Formula & System & Method & Remark & Result \\
\hline
the aqueous oxidation of the Si-H bond of Si-H on the dimer of a nine-atom cage cut from Si(100) and capped with H (a cluster model of silicon) by ClO⁻ & 3 further explicit waters, etchant at 1 mol/L, multistep oxidation & r²SCAN-D4/SMD//B3LYP-D4 & this method missed its lab check; only the oxidant's O transfer was searched, and its Cl transfer may be much faster & Gibbs free energy barrier at 25 °C (largest rise from the reactants or any preceding minimum) 45.6 kJ mol⁻¹; log10 k (Eyring, per bond, k in s⁻¹, 25 °C, 1 M etchant) 4.8 \\
Si-Ge bond oxidation of the SiGe model cluster SiH2(OH)-GeH3 by aqueous peroxyacetic acid/HF & 3 further explicit waters, etchant at 1 mol/L, its parts already together, a second alternative to the lowest path found, multistep oxidation & ωB97M-V/SMD//B3LYP-D4 & this method missed its lab check; ωB97M-V's barriers for Ge and SiGe are far above those from measured etch rates & Gibbs free energy barrier at 25 °C (largest rise from the reactants or any preceding minimum) 94.6 kJ mol⁻¹ \\
F⁻-induced Si-Ge bond rupture with NH4⁺ present in the SiH(GeH3)(OH)-GeH3 cluster model of SiGe in aqueous media & 3 further explicit waters, etchant at 1 mol/L, its parts already together, associative path & ωB97M-V/C-PCM//B3LYP-D4 & this method missed its lab check; ωB97M-V's barriers for Ge and SiGe are far above those from measured etch rates & Gibbs free energy barrier at 25 °C (largest rise from the reactants or any preceding minimum) 43.8 kJ mol⁻¹; decadic logarithm of the Eyring–Polanyi rate per bond in s⁻¹ at 25 °C with the pre-formed etchant complex at 1 mol dm⁻³ 5.1 \\
aqueous-phase scission of the Si-O linkage by H3PO4 in the Si(CH3)F2-OSiH3 cluster representing a low-κ SiCOH dielectric & 3 further explicit waters, etchant at 1 mol/L, associative path & PBE0-D3(BJ)/SMD//B3LYP-D4 & this method missed its lab check & Gibbs free energy barrier at 25 °C (largest rise from the reactants or any preceding minimum) 62.2 kJ mol⁻¹; log10 k (Eyring, per bond, k in s⁻¹, 25 °C, 1 M etchant) 1.9 \\
aqueous cleavage of the Ge-O bond of Ge(OH)3-OGe(OH)3 (a cluster model of GeO2) by oxalic acid & 3 further explicit waters, etchant at 1 mol/L, an alternative to the lowest path found, associative path & LC-ωPBE-D3(BJ)/SMD//B3LYP-D4 & this method missed its lab check & Gibbs free energy barrier at 25 °C (largest rise from the reactants or any preceding minimum) 59.7 kJ mol⁻¹ \\
the aqueous cleavage of the Cd-S bond of Cd(OH)(H2O)2-SH (a cluster model of CdS) by HCl & 3 further explicit waters, etchant at 1 mol/L, its parts already together, a path on which the metal first binds the new group & ωB97M-V/C-PCM//B3LYP-D4 & this method missed its lab check; the metal has fewer neighbors than in many solids, so may react far more easily than its film; the metal may hold too few waters; ωB97M-V's barriers on metals are below measured ones & Gibbs free energy barrier at 25 °C (largest rise from the reactants or any preceding minimum) 54.1 kJ mol⁻¹; decadic logarithm of the Eyring–Polanyi rate per bond in s⁻¹ at 25 °C with the pre-formed etchant complex at 1 mol dm⁻³ 3.3 \\
Si–C bond cleavage in the low-k organosilicate cluster model Si(OH)F2–CH3 by two HF molecules in aqueous solution & 3 further explicit waters, etchant at 1 mol/L, its parts already together, a second alternative to the lowest path found, associative path & r²SCAN-D4/SMD//B3LYP-D4 & this method missed its lab check & Gibbs free energy barrier at 25 °C (largest rise from the reactants or any preceding minimum) 129.2 kJ mol⁻¹ \\
Sn–O bond cleavage in Sn(OH)3-OSn(OH)3 (a cluster model of SnO2) by H2O2 in aqueous solution with the reagent's O–O bond left intact & 3 further explicit waters, etchant at 1 mol/L, a path on which the metal first binds the new group & ωB97M-V/C-PCM//B3LYP-D4 & this method missed its lab check; the metal has fewer neighbors than in many solids, so may react far more easily than its film; the metal may hold too few waters; ωB97M-V's barriers on metals are below measured ones; forms with a further bridge, which can be much lower, were left out & Gibbs free energy barrier at 25 °C (largest rise from the reactants or any preceding minimum) 40.6 kJ mol⁻¹; log10 k (Eyring, per bond, k in s⁻¹, 25 °C, 1 M etchant) 5.7 \\
aqueous cleavage of the Si-O bond of Si(OH)F2-OH by two HF & 3 further explicit waters, etchant at 1 mol/L, its parts already together, associative path & ωB97M-V/C-PCM//B3LYP-D4 & this method missed its lab check & Gibbs free energy barrier at 25 °C (largest rise from the reactants or any preceding minimum) 51.8 kJ mol⁻¹; decadic logarithm of the Eyring–Polanyi rate per bond in s⁻¹ at 25 °C with the pre-formed etchant complex at 1 mol dm⁻³ 3.7 \\
GeF3-SnH3 + HO2⁻ reaction in aqueous solution (Ge–Sn bond oxidation, GeSn cluster model) & 3 further explicit waters, etchant at 1 mol/L, an alternative to the lowest path found, multistep oxidation & r²SCAN-D4/SMD//B3LYP-D4 & this method missed its lab check; rough, as a constrained structure stands in for a saddle & Gibbs free energy barrier at 25 °C (largest rise from the reactants or any preceding minimum) 57.9 kJ mol⁻¹ \\
NH2O⁻-mediated Ge–Si bond scission in the SiGe model cluster Ge(SiH3)2(OH)-SiH3 in water & 3 further explicit waters, etchant at 1 mol/L, an alternative to the lowest path found, direct path with no adduct & ωB97M-V/SMD//B3LYP-D4 & this method missed its lab check; ωB97M-V's barriers for Ge and SiGe are far above those from measured etch rates & Gibbs free energy barrier at 25 °C (largest rise from the reactants or any preceding minimum) 85.0 kJ mol⁻¹ \\
the aqueous cleavage of the Y-O bond of Y(OH)2(H2O)-OSi(OH)3 (a cluster model of a silicate of Y) by HF2⁻ & 3 further explicit waters, etchant at 1 mol/L, a path on which the metal first binds the new group & ωB97M-V/C-PCM//B3LYP-D4 & this method missed its lab check; the metal has fewer neighbors than in many solids, so may react far more easily than its film; the metal may hold too few waters; ωB97M-V's barriers on metals are below measured ones; forms with a further bridge, which can be much lower, were left out & Gibbs free energy barrier at 25 °C (largest rise from the reactants or any preceding minimum) 33.2 kJ mol⁻¹; log10 k (Eyring, per bond, k in s⁻¹, 25 °C, 1 M etchant) 7.0 \\
reaction in which aqueous H2O2 retains its O–O bond while splitting the Sn–N bond of a Sn(OH)3-NHSn(OH)3 cluster mimicking an oxidized tin nitride surface & 3 further explicit waters, etchant at 1 mol/L, a path on which the metal first binds the new group & ωB97M-V/C-PCM//B3LYP-D4 & this method missed its lab check; the metal has fewer neighbors than in many solids, so may react far more easily than its film; the metal may hold too few waters; ωB97M-V's barriers on metals are below measured ones; forms with a further bridge, which can be much lower, were left out & Gibbs free energy barrier at 25 °C (largest rise from the reactants or any preceding minimum) 61.6 kJ mol⁻¹; log10 k (Eyring, per bond, k in s⁻¹, 25 °C, 1 M etchant) 2.0 \\
the aqueous cleavage of the Ge-Ge bond of GeH(OH)2-GeH3 (a cluster model of germanium) by HF with H3O⁺ & 3 further explicit waters, etchant at 1 mol/L, its parts already together, an alternative to the lowest path found, associative path & PBE0-D3(BJ)/SMD//B3LYP-D4 & this method missed its lab check; ωB97M-V's barriers for Ge and SiGe are far above those from measured etch rates & Gibbs free energy barrier at 25 °C (largest rise from the reactants or any preceding minimum) 158.9 kJ mol⁻¹ \\
neutral aqueous hydrolysis of Si(OSiH3)F2–OSiH3 (a cluster mimicking SiO2) at the Si–O bond & 4 further explicit waters, in pure water, associative path & r²SCAN-D4/SMD//B3LYP-D4 & this method missed its lab check & Gibbs free energy barrier at 25 °C (largest rise from the reactants or any preceding minimum) 42.5 kJ mol⁻¹; log10 of the Eyring rate constant per bond (s⁻¹) in pure water at 25 °C 5.3 \\
aqueous cleavage of the Ge-H bond of GeH2(GeH3)-H (a cluster model of germanium) by F⁻ with NH4⁺ & 3 further explicit waters, etchant at 1 mol/L, its parts already together, direct path with no adduct & PBE0-D3(BJ)/SMD//B3LYP-D4 & this method missed its lab check; ωB97M-V's barriers for Ge and SiGe are far above those from measured etch rates & Gibbs free energy barrier at 25 °C (largest rise from the reactants or any preceding minimum) 141.3 kJ mol⁻¹; decadic logarithm of the Eyring–Polanyi rate per bond in s⁻¹ at 25 °C with the pre-formed etchant complex at 1 mol dm⁻³ -12.0 \\
Si–N bond-breaking reaction between H3PO4 and SiF3-NHSi(NH2)3 (silicon nitride in the cluster approximation) under aqueous conditions & 3 further explicit waters, etchant at 1 mol/L, an alternative to the lowest path found, associative path & ωB97M-V/C-PCM//B3LYP-D4 & this method missed its lab check; ωB97M-V's Si-N barriers are far below those from measured etch rates & Gibbs free energy barrier at 25 °C (largest rise from the reactants or any preceding minimum) 46.6 kJ mol⁻¹ \\
the aqueous cleavage of the Ti-N bond of Ti(OOH)(OH)2-NHTi(OH)3 (a cluster model of titanium nitride in peroxide) by HF2⁻ & 3 further explicit waters, etchant at 1 mol/L, a path on which the metal first binds the new group & ωB97M-V/C-PCM//B3LYP-D4 & this method missed its lab check; a structure keeps a stray imaginary mode; rough, as its top isn't a saddle; the metal has fewer neighbors than in many solids, so may react far more easily than its film; the metal may hold too few waters; ωB97M-V's barriers on metals are below measured ones; forms with a further bridge, which can be much lower, were left out & Gibbs free energy barrier at 25 °C (largest rise from the reactants or any preceding minimum) 16.3 kJ mol⁻¹; log10 k (Eyring, per bond, k in s⁻¹, 25 °C, 1 M etchant) 9.9 \\
the aqueous cleavage of the Si-N bond of Si(NH2)2F-NH2 (a cluster model of silicon nitride) by water (helped by H3PO4) & 3 further explicit waters, etchant at 1 mol/L, associative path & LC-ωPBE-D3(BJ)/SMD//B3LYP-D4 & this method missed its lab check; another of the molecules may react from a side branch more easily; ωB97M-V's Si-N barriers are far below those from measured etch rates & Gibbs free energy barrier at 25 °C (largest rise from the reactants or any preceding minimum) 48.9 kJ mol⁻¹; log10 k (Eyring, per bond, k in s⁻¹, 25 °C, 1 M etchant) 4.2 \\
Zr silicate Zr-O scission by OH⁻ (ZrF3-OSi(OH)3 cluster, aqueous phase) & 3 further explicit waters, etchant at 1 mol/L, hydrolysis & r²SCAN-D4/SMD//B3LYP-D4 & this method missed its lab check; the metal has fewer neighbors than in many solids, so may react far more easily than its film; the metal may hold too few waters; ωB97M-V's barriers on metals are below measured ones; forms with a further bridge, which can be much lower, were left out & Gibbs free energy barrier at 25 °C (largest rise from the reactants or any preceding minimum) 41.5 kJ mol⁻¹; log10 k (Eyring, per bond, k in s⁻¹, 25 °C, 1 M etchant) 5.5 \\
aqueous cleavage of the Si-B bond of SiH2(OH)-BH3⁻ (a cluster model of boron-doped silicon) by acid hydrolysis with H3O⁺ & 3 further explicit waters, etchant at 1 mol/L, direct path with no adduct & r²SCAN-D4/SMD//B3LYP-D4 & this method missed its lab check; probably too high, as the hydronium must stay beside the bond & Gibbs free energy barrier at 25 °C (largest rise from the reactants or any preceding minimum) 59.5 kJ mol⁻¹; log10 k (Eyring, per bond, k in s⁻¹, 25 °C, 1 M etchant) 2.4 \\
H3O⁺-mediated hydrolysis of the Si-H bond of the Si(GeH3)3-H cluster (model for SiGe) in water & 3 further explicit waters, etchant at 1 mol/L, direct path with no adduct & ωB97M-V/C-PCM//B3LYP-D4 & this method missed its lab check; probably too high, as the hydronium must stay beside the bond & Gibbs free energy barrier at 25 °C (largest rise from the reactants or any preceding minimum) 158.6 kJ mol⁻¹; log10 k (Eyring, per bond, k in s⁻¹, 25 °C, 1 M etchant) -15.0 \\
the aqueous cleavage of the Si-Cl bond of Si(SiH3)3-Cl (a cluster model of silicon after a halogen's etch) by acid hydrolysis with H3O⁺ & 1 further explicit water, etchant at 1 mol/L, direct path with no adduct & ωB97M-V/C-PCM//B3LYP-D4 & this method missed its lab check; rough, as its top isn't a saddle; with so few waters the barrier may be far off & Gibbs free energy barrier at 25 °C (largest rise from the reactants or any preceding minimum) 120.3 kJ mol⁻¹; log10 k (Eyring, per bond, k in s⁻¹, 25 °C, 1 M etchant) -8.3 \\
aqueous-phase silicon–nitrogen bond hydrolysis assisted by H3PO4 in silicon nitride modeled as the SiF3-NHSi(OH)3 cluster & 3 further explicit waters, etchant at 1 mol/L, a second alternative to the lowest path found, associative path & r²SCAN-D4/SMD//B3LYP-D4 & this method missed its lab check; ωB97M-V's Si-N barriers are far below those from measured etch rates & Gibbs free energy barrier at 25 °C (largest rise from the reactants or any preceding minimum) 59.1 kJ mol⁻¹ \\